{"formula": "CoSiTa", "sg": "Pnma, orthorhombic", "xc": "r²SCAN+rVV10", "energy of formation [eV per atom]": -0.69}
{"formula": "AsBa₂I", "sg": "R-3m, rhombohedral", "xc": "r²SCAN+rVV10, averaged at 300 K", "mean hole mass [mₑ]": 3.90}
{"formula": "NaCl-type zirconium monophosphide", "xc": "DFT-PBEsol", "logarithmic mean energy of the phonons that couple [meV]": 17.9, "London penetration depth without defects [nm]": 38, "coherence length without defects [nm]": 176, "spread of the superconducting gap over the Fermi surface [%]": 62, "product of λ and the phonons' mean square energy [meV²]": 324, "thermodynamic critical field at 0 K [mT]": 37}
{"formula": "NaICl2", "sg": "R-3m", "xc": "r²SCAN+rVV10", "net moment [μB per atom]": 0.00}
{"formula": "F₄Hg₂Pd", "sg": "Immm, orthorhombic", "xc": "rev-vdW-DF2", "density [g/cm³]": 7.56, "energy above competing phases [meV/atom]": 35}
{"formula": "LiZrNSe", "sg": "Pmmn", "xc": "r²SCAN, of the electrons alone", "refractive index": 2.632, "birefringence": 0.460}
{"formula": "AlO₄W", "sg": "C2/m, monoclinic", "xc": "r²SCAN+D4", "density [g/cm³]": 7.73, "energy above competing phases [meV/atom]": -19, "observed": "density = 7.69 g/cm³ (single crystal)"}
{"formula": "Br₇Nb₃Te", "sg": "P3m1, trigonal", "xc": "r²SCAN+rVV10", "density [g/cm³]": 5.34, "energy above competing phases [meV/atom]": 6, "cohesive energy [eV/atom]": 4.09}
{"formula": "NbO₆SbTi", "sg": "C2, monoclinic", "xc": "DFT (r2SCAN)", "calculated Kane energy of the transition across the least direct gap [eV]": 0.47}
{"formula": "MgPdSr", "sg": "P4/nmm, tetragonal", "xc": "DFT (r2SCAN)", "volume [Å³ per atom]": 25.7}
{"formula": "Hg₂O₈Te₂W", "sg": "P-1, triclinic", "xc": "HSE06, of the electrons alone, at long wavelengths", "refractive index": 1.884, "birefringence": 0.372}
{"formula": "F₄HN", "sg": "Cmc2₁, orthorhombic", "xc": "r²SCAN+D3", "energy of formation [eV per atom]": -0.91}